Relaxed structures from a DFT study of W on Si's site at the 90° Shockley partial in Si (Fd-3m)

They can include metastable forms and reference structures, such as a clean host or a free molecule. Learned potentials proposed many of the starting structures, and made any amorphous part.

The defect in the dipole's cell (Si575W, charge -1, net moment 1 μB), relaxed in r2SCAN:
576
Lattice="18.8602 -18.9094 0.0129 21.0645 18.9094 -0.0214 0 0 15.3992" pbc="T T T"
Si 19.629 -16.15 0.014
Si 21.818 -15.347 0.017
Si 15.047 -13.022 0.009
Si 21.734 -12.988 0.012
Si 17.272 -12.216 0.013
Si 23.92 -12.156 0.011
Si 10.543 -9.876 0.016
Si 17.257 -9.848 0.011
Si 23.904 -9.813 0.008
Si 19.485 -9.056 0.01
Si 19.528 -6.695 0.011
Si 26.144 -6.686 0
Si 8.261 -5.883 0.009
Si 15.073 -5.901 0.006
Si 21.758 -5.899 0.009
Si 28.357 -5.92 0.02
Si 28.419 -3.576 0.036
Si 15.176 -3.534 0.006
Si 21.876 -3.542 0.01
Si 3.677 -2.755 0.016
Si 17.453 -2.761 0.007
Si 24.111 -2.743 0.001
Si 30.589 -2.728 -0.004
Si 17.75 -0.412 0.016
Si 24.405 -0.395 -0.001
Si 1.072 0.396 0.022
Si 19.992 0.394 0.003
Si 20.262 2.744 0.012
Si 26.979 2.72 0.013
Si 33.951 2.658 -0.011
Si 7.335 2.792 0.001
Si 13.743 2.891 0.017
Si 29.288 3.42 0.031
Si 22.51 3.543 0.016
Si 36.171 3.516 -0.006
Si 15.954 3.598 0.008
Si 29.345 5.819 0.026
Si 16.016 5.933 0.007
Si 22.618 5.902 0.009
Si 31.593 6.629 -0.002
Si 18.227 6.704 0.003
Si 24.861 6.682 0.015
Si 18.25 9.049 0
Si 24.892 9.048 0.005
Si 13.852 9.818 0.017
Si 20.457 9.847 -0.003
Si 27.127 9.832 0.013
Si 13.831 12.15 0.039
Si 20.422 12.202 -0.01
Si 27.103 12.207 -0.001
Si 22.63 12.996 -0.008
Si 22.534 15.355 -0.014
Si 3.34 -0.396 0.077
Si 7.626 0.429 0.071
Si 13.351 0.608 0.265
Si 31.266 -0.527 0.789
Si 11.135 0.615 1.256
Si 33.438 -0.62 1.74
Si 11.724 -3.427 1.806
Si 10.575 2.866 1.76
Si 16.299 -16.154 1.926
Si 18.503 -15.351 1.937
Si 18.412 -12.994 1.934
Si 25.022 -12.955 1.921
Si 13.886 -12.265 1.935
Si 20.621 -12.2 1.934
Si 13.89 -9.871 1.928
Si 20.598 -9.843 1.932
Si 27.191 -9.812 1.904
Si 16.131 -9.068 1.938
Si 29.41 -9.089 1.922
Si 9.429 -9.043 1.942
Si 22.807 -9.04 1.934
Si 29.411 -6.768 1.926
Si 16.172 -6.691 1.941
Si 22.843 -6.689 1.934
Si 9.436 -6.638 1.929
Si 18.421 -5.91 1.938
Si 25.059 -5.903 1.925
Si 11.69 -5.827 1.869
Si 25.156 -3.55 1.931
Si 4.834 -3.531 1.944
Si 18.532 -3.547 1.943
Si 33.777 -2.918 1.916
Si 20.785 -2.753 1.935
Si 14.064 -2.705 1.91
Si 21.035 -0.399 1.941
Si 27.601 -0.412 1.927
Si 23.291 0.4 1.914
Si 37.669 0.393 1.874
Si 16.969 2.746 1.937
Si 23.605 2.748 1.942
Si 4.068 2.764 1.931
Si 32.709 3.367 1.921
Si 19.195 3.54 1.939
Si 6.22 3.611 1.904
Si 12.71 3.727 1.921
Si 32.71 5.786 1.919
Si 19.299 5.894 1.929
Si 25.977 5.882 1.941
Si 12.733 6.034 1.927
Si 14.951 6.73 1.931
Si 21.522 6.695 1.932
Si 8.34 6.774 1.86
Si 28.263 9.032 1.939
Si 14.957 9.057 1.934
Si 21.557 9.055 1.925
Si 17.156 9.84 1.923
Si 23.78 9.849 1.927
Si 17.121 12.182 1.914
Si 23.756 12.214 1.92
Si 19.31 12.988 1.914
Si 25.979 13.012 1.923
Si 19.211 15.34 1.9
Si 21.394 16.146 1.907
Si 21.053 18.503 1.905
Si 31.586 -5.951 1.969
Si 31.563 -3.599 1.978
Si 27.372 -2.772 1.955
Si 7.058 -2.704 1.954
Si 14.534 -0.376 2.012
Si 4.471 0.417 1.997
Si 16.755 0.393 1.965
Si 30.355 2.65 2.021
Si 25.889 3.511 1.951
Si 28.242 6.633 1.962
Si 6.785 -0.338 2.106
Si 29.799 0.344 2.362
Si 11.236 -0.343 3.466
Si 34.327 0.351 3.708
Si 9.463 3.685 3.694
Si 26.091 -9.065 3.838
Si 12.777 -9.035 3.846
Si 26.1 -6.737 3.85
Si 12.797 -6.635 3.825
Si 28.315 -6.031 3.847
Si 10.663 -2.65 3.754
Si 36.607 -0.414 3.793
Si 1.08 0.403 3.833
Si 26.526 0.368 3.833
Si 33.982 2.708 3.821
Si 13.684 2.779 3.828
Si 36.204 3.532 3.83
Si 15.997 5.889 3.85
Si 9.447 6.01 3.762
Si 11.642 6.772 3.848
Si 18.242 9.029 3.843
Si 20.448 9.836 3.848
Si 20.417 12.193 3.838
Si 27.145 12.258 3.845
Si 22.621 12.989 3.841
Si 22.52 15.346 3.831
Si 18.116 16.142 3.828
Si 19.632 -16.146 3.863
Si 21.82 -15.343 3.867
Si 15.061 -13.012 3.855
Si 21.728 -12.992 3.86
Si 17.284 -12.215 3.859
Si 23.921 -12.193 3.856
Si 10.547 -9.874 3.862
Si 17.264 -9.85 3.858
Si 23.892 -9.849 3.855
Si 19.489 -9.061 3.858
Si 19.529 -6.701 3.859
Si 15.06 -5.874 3.865
Si 21.754 -5.903 3.858
Si 8.324 -5.801 3.863
Si 28.341 -3.721 3.859
Si 34.831 -3.632 3.867
Si 15.137 -3.497 3.872
Si 21.863 -3.548 3.859
Si 8.311 -3.386 3.854
Si 3.654 -2.761 3.858
Si 24.09 -2.755 3.856
Si 17.433 -2.748 3.872
Si 3.318 -0.402 3.862
Si 17.723 -0.398 3.934
Si 24.304 -0.4 3.855
Si 13.435 0.421 3.905
Si 19.989 0.394 3.896
Si 20.267 2.746 3.867
Si 26.98 2.703 3.896
Si 7.288 2.895 3.856
Si 15.904 3.54 3.856
Si 22.513 3.545 3.864
Si 29.349 5.826 3.916
Si 22.624 5.908 3.857
Si 31.604 6.631 3.852
Si 18.21 6.679 3.852
Si 24.868 6.696 3.858
Si 11.64 9.092 3.851
Si 24.907 9.069 3.852
Si 13.854 9.83 3.85
Si 27.148 9.867 3.854
Si 13.836 12.161 3.858
Si 16.029 12.941 3.852
Si 30.476 -2.852 3.964
Si 29.316 3.428 3.975
Si 7.695 0.604 4.123
Si 29.892 -0.621 4.546
Si 9.901 0.607 5.123
Si 27.703 -0.607 5.589
Si 10.44 2.851 5.627
Si 11.716 -3.435 5.74
Si 33.45 -0.433 5.703
Si 37.713 0.399 5.716
Si 8.352 6.749 5.713
Si 21.109 18.512 5.748
Si 16.293 -16.154 5.785
Si 18.5 -15.357 5.791
Si 18.409 -12.998 5.789
Si 25.017 -12.944 5.795
Si 13.939 -12.209 5.782
Si 20.618 -12.207 5.789
Si 20.589 -9.852 5.787
Si 13.916 -9.833 5.77
Si 27.195 -9.827 5.758
Si 22.797 -9.058 5.781
Si 29.402 -9.065 5.787
Si 9.43 -9.046 5.788
Si 16.153 -9.049 5.782
Si 16.188 -6.682 5.78
Si 22.825 -6.712 5.785
Si 29.404 -6.743 5.791
Si 9.436 -6.645 5.785
Si 31.612 -6.01 5.806
Si 18.434 -5.906 5.785
Si 25.036 -5.94 5.778
Si 11.685 -5.833 5.764
Si 31.592 -3.687 5.825
Si 25.102 -3.605 5.786
Si 4.815 -3.543 5.777
Si 18.546 -3.548 5.786
Si 27.312 -2.896 5.774
Si 20.798 -2.751 5.79
Si 33.719 -2.802 5.761
Si 7.026 -2.705 5.769
Si 14.027 -2.699 5.821
Si 21.076 -0.401 5.809
Si 4.299 0.408 5.822
Si 23.315 0.404 5.803
Si 16.954 2.742 5.789
Si 4.066 2.773 5.782
Si 23.599 2.755 5.794
Si 19.187 3.533 5.787
Si 25.872 3.53 5.798
Si 32.858 3.506 5.784
Si 6.226 3.63 5.8
Si 12.654 3.581 5.754
Si 12.7 5.927 5.759
Si 19.295 5.892 5.78
Si 25.969 5.898 5.789
Si 32.782 5.88 5.774
Si 14.917 6.682 5.766
Si 21.52 6.689 5.781
Si 28.224 6.674 5.806
Si 14.943 9.019 5.762
Si 21.554 9.05 5.774
Si 28.255 9.058 5.785
Si 17.151 9.802 5.768
Si 23.777 9.842 5.776
Si 17.133 12.142 5.759
Si 23.748 12.206 5.767
Si 19.313 12.983 5.761
Si 25.969 13.003 5.766
Si 19.228 15.341 5.75
Si 21.411 16.148 5.759
Si 6.514 -0.371 5.883
Si 16.599 0.4 5.861
Si 30.633 2.684 5.878
Si 14.273 -0.338 5.953
Si 31.271 0.377 6.109
Si 9.809 -0.373 7.309
Si 10.41 -2.68 7.596
Si 26.789 0.34 7.61
Si 34.511 0.361 7.62
Si 9.458 3.675 7.587
Si 9.437 5.998 7.64
Si 19.626 -16.15 7.722
Si 21.817 -15.349 7.721
Si 15.066 -13.001 7.715
Si 21.732 -12.991 7.715
Si 17.288 -12.205 7.717
Si 23.918 -12.161 7.713
Si 10.55 -9.864 7.716
Si 17.264 -9.839 7.714
Si 23.9 -9.818 7.709
Si 12.787 -9.053 7.698
Si 19.491 -9.052 7.713
Si 26.108 -9.037 7.685
Si 12.82 -6.667 7.676
Si 19.53 -6.691 7.716
Si 26.136 -6.697 7.702
Si 8.26 -5.88 7.708
Si 15.078 -5.897 7.708
Si 21.76 -5.898 7.714
Si 28.35 -5.936 7.718
Si 28.401 -3.594 7.726
Si 34.837 -3.645 7.652
Si 8.185 -3.507 7.697
Si 15.18 -3.531 7.709
Si 21.874 -3.539 7.72
Si 3.677 -2.753 7.72
Si 17.458 -2.758 7.713
Si 24.112 -2.747 7.715
Si 17.762 -0.409 7.729
Si 24.471 -0.403 7.675
Si 36.722 -0.414 7.664
Si 1.064 0.396 7.745
Si 20.01 0.392 7.725
Si 20.264 2.744 7.715
Si 27.025 2.704 7.686
Si 34.007 2.7 7.716
Si 7.332 2.792 7.701
Si 13.74 2.891 7.716
Si 29.334 3.443 7.737
Si 22.511 3.541 7.719
Si 36.216 3.541 7.706
Si 15.95 3.6 7.706
Si 29.358 5.84 7.714
Si 16.014 5.936 7.7
Si 22.617 5.901 7.71
Si 31.609 6.644 7.699
Si 11.642 6.74 7.68
Si 18.226 6.703 7.703
Si 24.859 6.682 7.714
Si 18.25 9.047 7.7
Si 24.891 9.05 7.704
Si 11.643 9.064 7.686
Si 13.864 9.783 7.689
Si 20.455 9.848 7.697
Si 27.123 9.844 7.707
Si 13.858 12.101 7.691
Si 20.422 12.204 7.692
Si 27.1 12.216 7.696
Si 16.036 12.927 7.669
Si 22.629 12.999 7.694
Si 22.534 15.358 7.692
Si 18.123 16.131 7.67
Si 30.62 -2.883 7.787
Si 3.335 -0.395 7.788
Si 7.622 0.429 7.77
Si 13.348 0.608 7.966
Si 31.178 -0.636 8.24
Si 11.132 0.614 8.955
Si 33.324 -0.63 9.372
Si 11.724 -3.424 9.506
Si 10.573 2.865 9.459
Si 18.503 -15.353 9.648
Si 18.412 -12.994 9.642
Si 25.02 -12.957 9.624
Si 13.891 -12.26 9.639
Si 20.622 -12.199 9.639
Si 13.894 -9.866 9.631
Si 20.6 -9.842 9.636
Si 27.187 -9.819 9.607
Si 16.135 -9.064 9.641
Si 29.402 -9.092 9.626
Si 9.431 -9.039 9.641
Si 22.81 -9.037 9.637
Si 29.406 -6.771 9.633
Si 16.176 -6.687 9.644
Si 22.851 -6.686 9.638
Si 9.437 -6.635 9.629
Si 31.632 -6.116 9.646
Si 18.426 -5.906 9.643
Si 25.068 -5.898 9.63
Si 11.69 -5.824 9.569
Si 31.661 -3.824 9.632
Si 4.832 -3.531 9.647
Si 18.54 -3.542 9.649
Si 25.174 -3.546 9.641
Si 33.784 -2.919 9.591
Si 14.064 -2.703 9.611
Si 20.797 -2.748 9.646
Si 21.098 -0.399 9.648
Si 23.391 0.388 9.631
Si 37.651 0.385 9.646
Si 23.627 2.743 9.632
Si 4.068 2.763 9.635
Si 16.966 2.753 9.637
Si 32.727 3.381 9.635
Si 19.194 3.542 9.639
Si 25.912 3.494 9.634
Si 6.219 3.609 9.606
Si 12.708 3.727 9.621
Si 32.716 5.797 9.622
Si 19.297 5.896 9.63
Si 25.986 5.873 9.628
Si 12.732 6.034 9.627
Si 14.951 6.727 9.628
Si 21.521 6.696 9.632
Si 28.24 6.656 9.643
Si 8.338 6.768 9.562
Si 28.26 9.047 9.627
Si 14.958 9.051 9.629
Si 21.555 9.056 9.625
Si 17.156 9.838 9.621
Si 23.779 9.849 9.626
Si 17.121 12.179 9.616
Si 23.754 12.214 9.621
Si 19.308 12.987 9.616
Si 25.978 13.012 9.625
Si 19.208 15.338 9.609
Si 21.391 16.145 9.615
Si 21.043 18.501 9.64
Si 16.298 -16.159 9.652
Si 27.397 -2.774 9.66
Si 7.057 -2.704 9.656
Si 14.533 -0.375 9.712
Si 27.653 -0.423 9.657
Si 4.473 0.416 9.703
Si 16.752 0.398 9.667
Si 30.379 2.67 9.721
Si 6.787 -0.338 9.807
Si 29.873 0.345 9.85
Si 11.234 -0.343 11.164
Si 9.463 3.682 11.395
Si 12.775 -9.034 11.547
Si 26.106 -9.043 11.54
Si 12.797 -6.634 11.525
Si 10.662 -2.65 11.454
Si 36.474 -0.435 11.52
Si 34.096 0.26 11.493
Si 1.087 0.403 11.548
Si 13.683 2.78 11.527
Si 36.16 3.499 11.542
Si 9.447 6.007 11.463
Si 11.64 6.769 11.549
Si 18.239 9.032 11.545
Si 24.909 9.064 11.546
Si 20.445 9.836 11.549
Si 20.413 12.192 11.542
Si 27.146 12.255 11.545
Si 16.023 12.943 11.548
Si 22.619 12.986 11.543
Si 22.516 15.342 11.537
Si 18.098 16.141 11.533
Si 19.636 -16.146 11.57
Si 21.824 -15.339 11.571
Si 15.041 -13.037 11.562
Si 21.733 -12.986 11.563
Si 17.269 -12.227 11.563
Si 23.927 -12.182 11.558
Si 10.547 -9.872 11.562
Si 17.259 -9.858 11.561
Si 23.904 -9.834 11.557
Si 19.488 -9.062 11.56
Si 19.536 -6.7 11.561
Si 26.132 -6.705 11.554
Si 28.346 -5.966 11.558
Si 15.059 -5.872 11.565
Si 21.764 -5.896 11.562
Si 8.324 -5.803 11.563
Si 28.417 -3.633 11.577
Si 34.814 -3.627 11.568
Si 15.137 -3.495 11.572
Si 21.887 -3.54 11.565
Si 8.311 -3.388 11.553
Si 30.66 -3.001 11.551
Si 3.652 -2.764 11.562
Si 17.432 -2.745 11.571
Si 24.122 -2.74 11.568
Si 3.323 -0.405 11.57
Si 17.732 -0.395 11.626
Si 24.433 -0.394 11.59
Si 13.432 0.423 11.603
Si 20.005 0.394 11.584
Si 20.275 2.746 11.56
Si 26.994 2.715 11.59
Si 33.928 2.651 11.551
Si 7.29 2.893 11.556
Si 15.901 3.548 11.558
Si 22.524 3.541 11.555
Si 15.993 5.899 11.556
Si 22.628 5.905 11.552
Si 29.342 5.858 11.585
Si 31.6 6.635 11.553
Si 18.209 6.682 11.552
Si 24.874 6.688 11.55
Si 11.639 9.088 11.554
Si 13.863 9.796 11.563
Si 27.149 9.864 11.553
Si 13.851 12.112 11.582
Si 26.708 0.358 11.65
Si 29.287 3.481 11.653
Si 30.585 -0.705 11.829
Si 7.701 0.603 11.823
Si 9.905 0.607 12.824
Si 10.442 2.851 13.327
Si 11.714 -3.436 13.439
Si 37.666 0.381 13.401
Si 8.353 6.749 13.412
Si 21.081 18.507 13.441
Si 16.276 -16.168 13.484
Si 18.486 -15.362 13.49
Si 18.405 -13.001 13.489
Si 25.019 -12.943 13.495
Si 13.902 -12.239 13.482
Si 20.617 -12.203 13.488
Si 13.902 -9.854 13.47
Si 20.597 -9.844 13.486
Si 27.195 -9.828 13.458
Si 16.14 -9.062 13.481
Si 29.398 -9.065 13.486
Si 9.428 -9.049 13.489
Si 22.809 -9.039 13.48
Si 16.183 -6.691 13.479
Si 22.853 -6.686 13.485
Si 29.401 -6.743 13.495
Si 9.435 -6.648 13.485
Si 31.609 -6.036 13.519
Si 18.43 -5.911 13.482
Si 25.071 -5.892 13.478
Si 11.683 -5.834 13.463
Si 31.619 -3.727 13.539
Si 18.546 -3.551 13.482
Si 4.817 -3.549 13.477
Si 25.191 -3.543 13.483
Si 20.798 -2.751 13.484
Si 27.412 -2.758 13.499
Si 33.713 -2.79 13.467
Si 7.027 -2.707 13.469
Si 14.024 -2.698 13.519
Si 27.977 -0.453 13.514
Si 32.972 -0.51 13.466
Si 21.083 -0.401 13.495
Si 4.312 0.409 13.519
Si 16.596 0.402 13.55
Si 23.325 0.402 13.487
Si 30.487 2.571 13.515
Si 16.956 2.744 13.486
Si 4.072 2.773 13.482
Si 23.602 2.754 13.49
Si 32.747 3.434 13.484
Si 19.19 3.535 13.481
Si 25.871 3.535 13.495
Si 6.229 3.631 13.499
Si 12.656 3.581 13.454
Si 32.741 5.828 13.473
Si 12.701 5.926 13.46
Si 19.296 5.893 13.477
Si 25.969 5.899 13.486
Si 14.916 6.688 13.481
Si 21.523 6.687 13.477
Si 28.226 6.665 13.506
Si 14.939 9.026 13.491
Si 21.555 9.048 13.472
Si 28.256 9.05 13.486
Si 17.147 9.808 13.47
Si 23.78 9.836 13.473
Si 17.122 12.148 13.462
Si 23.75 12.201 13.466
Si 19.305 12.983 13.464
Si 25.971 12.996 13.468
Si 19.211 15.34 13.456
Si 21.397 16.146 13.46
Si 6.522 -0.373 13.582
Si 14.271 -0.337 13.648
W 30.452 0.164 13.989
Si 9.812 -0.374 15.011
Si 34.378 0.311 15.222
Si 10.411 -2.682 15.296
Si 36.636 -0.42 15.325
Si 26.684 0.371 15.337
Si 9.461 3.676 15.287
Si 9.439 6 15.339
Si 12.78 -9.061 15.396
Si 26.111 -9.028 15.382
Si 12.816 -6.674 15.374
Si 34.813 -3.646 15.359
Si 8.187 -3.509 15.397
Si 11.644 6.741 15.379
Si 11.644 9.064 15.384
Si 16.024 12.932 15.376
Si 18.1 16.134 15.374
